[SevenNet-0 (machine-learned potential)] CdSnO₃ (cadmium metastannate) (R3c): lowest Γ-point phonon frequency excluding acoustic modes (imaginary reported as negative) = 91.02 1/cm